According to PBEsol on HSE06 geometries, the complex formed by fluorine on the oxygen site and an indium vacancy defect in cubic indium sesquioxide (charge -1, spin 1/2, on the In site with 6 O at a mean 2.19 Å, about C1 symmetry, nucleus: In with 6 O at 2.08 to 2.22 Å, 2.17 Å from the atom with the most spin) (remark: this charge is never the stable one) has an e²Qq/h of ¹¹⁵In of -147 MHz and a local spin population from Voronoi analysis of -0.007 electrons. At the HSE level, rhenium on the gallium site in IGZO (InGaZnO4) (P2/m, no. 10) (Ga and Zn ordered in rows, charge +3, spin 1/2, about Cs symmetry, nucleus: In with 6 O at 2.14 to 2.38 Å, 3.74 Å from the atom with the most spin) shows an e²Qq/h of ¹¹⁵In of 238 MHz, a ηQ of 0.45, a local spin population from Voronoi analysis of 0.005 electrons, a s-orbital spin population in the atom's PAW sphere of 0.001 electrons, a l = 1 component of the spin population in the atom's PAW sphere of 0.002 electrons and a d-orbital spin population in the atom's PAW sphere of 0.002 electrons.